Computed values

- monoclinic Y5PdSe4 (No. 12): DFT (r2SCAN) formation energy per atom -1.80 eV per atom
- monoclinic Ge2Br3F (No. 12): DFT (r2SCAN) electronic band gap at the r2SCAN level without SOC 2.75 eV
- trigonal Sr2(OH)2ICl (No. 156): r²SCAN with spin–orbit coupling spin-orbit-induced spin splitting in the valence band 0.00 meV, conduction-band spin splitting 0.00 meV
- monoclinic C21H15ClO (No. 9): r²SCAN+rVV10 Cl 3p PDOS per atom integrated over occupied states 5.1, occupied Cl 3p band center relative to the valence band maximum -3.35 eV
- Ba2NbN3 (Cmce): DFT (r2SCAN) hole effective mass along the a axis 0.68 mₑ, effective mass of holes in the c direction 3.0 mₑ, b-axis hole effective mass 10 mₑ
- Y2MgCu3Ga4 (P-4m2): DFT (r2SCAN) color coordinate L* 78, color coordinate a* -1, colour coordinate b* 7, C* (CIELAB color) 7
- triclinic C15H10N2O (No. 2): r²SCAN+rVV10 energy above the hull (EAH) 273 meV/atom, cohesion energy 5.38 eV per atom, density ρ 1.40 g/cm³
- monoclinic Ba3Au4Si4 (No. 12): DFT (r2SCAN) ρ × λ (worst axis) 27.7 ×10⁻¹⁶ Ω m²
- monoclinic UP2O8I (No. 12): DFT (r2SCAN) electron effective mass m_e* along the a direction 2.1 mₑ, m_e* along b 5.8 mₑ
- Ti2WRh9 (P4/mmm): DFT (r2SCAN) DOS at the Fermi level (SOC included) 0.54 per eV per atom, E_coh (SOC) 5.90 eV per atom
- cubic Na4Al3Ge3O12Cl (No. 218): DFT (r2SCAN) energy above the hull (EAH) 0.0 meV/atom, cohesion energy 5.12 eV per atom, density ρ 2.79 g/cm³
- tetragonal Sr2Au4Zn3Bi (No. 115): DFT (r2SCAN) ρ × λ (worst axis) 41.3 ×10⁻¹⁶ Ω m²
- MgHfAgAu (F-43m): DFT (r2SCAN) cell volume per atom 18.4 Å³ per atom
- tetragonal Cu5SnGe (No. 123): DFT (r2SCAN) imaginary part of the interband dielectric function at 3 eV 11, imaginary part of the interband dielectric function at 5 eV 6.7
- monoclinic Ca2Ir3O8 (No. 12): hybrid DFT (HSE06) largest absolute integrated magnetization in any Ir atomic sphere 0.47 Bohr magnetons, largest absolute integrated magnetization in any O atomic sphere 0.20 Bohr magnetons
- monoclinic Be2(AsO4)(OH)·2H2O (No. 14): r²SCAN+rVV10 hole effective mass m_h* at 4° from [001] 6.7 mₑ, b-axis hole effective mass 9.8 mₑ, m_h* (4° from a*) 15 mₑ
- rhombohedral NaNi2IO6 (No. 146): r²SCAN+U average Bader volume of Na 7.3 Å^3, average Bader volume of Ni 9.3 Å^3, average Bader volume of I 8.6 Å^3, average Bader volume of O 12.8 Å^3
- orthorhombic Hf3CBi2 (No. 71): r²SCAN+rVV10 unscreened Drude ħω_p 4.17 eV, lowest unscreened intraband plasma energy over electric-field directions 2.19 eV, position of the lowest plasmon resonance 16.51 eV, solar absorptance of an opaque sample 49 %, daylight transmittance of a 10 nm film 26 %, width of the photon-energy range with hyperbolic dispersion 0.00 eV
- Zr2Se3 (Cc): DFT (r2SCAN) formation energy per atom -1.59 eV per atom
- Li5BSe4 (Pmmn): DFT (r2SCAN) hole effective mass along the a axis 0.52 mₑ, b-axis hole effective mass 4.6 mₑ, effective mass of holes in the c direction 5.0 mₑ
- orthorhombic Ta3O2 (No. 39): DFT (r2SCAN) color coordinate L* 76, color coordinate a* 0.00, colour coordinate b* 5, C* (CIELAB color) 5
- triclinic C13H15NO2 (No. 2): r²SCAN+rVV10 average QTAIM charge of C 0.11 e, average QTAIM charge of H 0.08 e, average QTAIM charge of O -0.98 e, average QTAIM charge of N -0.69 e
- tetragonal BiZr2O2 (No. 139): DFT (r2SCAN) average QTAIM charge of Bi -1.28 e, average QTAIM charge of Zr 2.02 e, average QTAIM charge of O -1.38 e
- rhombohedral Gd3InO6 (No. 148): DFT (r2SCAN) shear modulus 55.2 GPa, modulus of elasticity 147 GPa, Poisson's coefficient ν 0.33, density ρ 7.53 g/cm³, K 146 GPa, universal elastic anisotropy index 0.30
- orthorhombic GdRhIn2 (No. 63): DFT (r2SCAN) local magnetic moment on Gd 7.10 Bohr magnetons, local magnetic moment on Rh -0.07 Bohr magnetons
- orthorhombic BaGaN (No. 51): r²SCAN+rVV10 plasma frequency 1.43 eV, root-mean-square Fermi velocity 3.27 ×10⁵ m/s, λ × ρ_0 93.7 ×10⁻¹⁶ Ω m², minimum plasma energy ħω_p 1.22 eV, largest intraband plasma frequency 1.67 eV, product of resistivity and electron mean free path along the most favourable axis 71.1 ×10⁻¹⁶ Ω m²
- tetragonal Mg30ZnFeO32 (No. 123): r²SCAN+U shifted to the HSE06 gap direct absorption onset at α = 1 μm⁻¹ 5.72 eV, calculated absorption onset relative to the band gap 1.99 eV, direct absorption onset at α = 10 μm⁻¹ 6.22 eV, coefficient of direct absorption for 589 nm light 0.00 per μm, ideal solar cell efficiency η (thickness L = 0.5 μm, direct absorption) 0.0 %
- Ca2RuSn2 (C2/m): DFT (r2SCAN) cell volume per atom 25.7 Å³ per atom
- Ba2VI6 (P21/c): r²SCAN+U+rVV10 Ba 5p PDOS per atom integrated over occupied states 6.0, occupied Ba 5p band center relative to the valence band maximum -12.97 eV, V 3d PDOS per atom integrated over occupied states 3.7, occupied V 3d band center relative to the valence band maximum -0.73 eV, I 5p PDOS per atom integrated over occupied states 5.6, occupied I 5p band center relative to the valence band maximum -2.05 eV
- rhombohedral SrLa3Rh8 (No. 160): DFT (r2SCAN) dip position in the reflection spectrum 480 nm, reflectivity at the dip 49 %
- tetragonal Mg2PdSn (No. 123): DFT (r2SCAN) DOS at the Fermi level (SOC included) 0.30 per eV per atom
- Sr3Cu2Sb4 (C2/m): r²SCAN+rVV10 imaginary part of the interband dielectric function at 0.5 eV 26, imaginary part of the interband dielectric function at 0.75 eV 29, imaginary part of the interband dielectric function at 1 eV 32, imaginary part of the interband dielectric function at 1.25 eV 27, imaginary part of the interband dielectric function at 1.5 eV 18, imaginary part of the interband dielectric function at 2 eV 14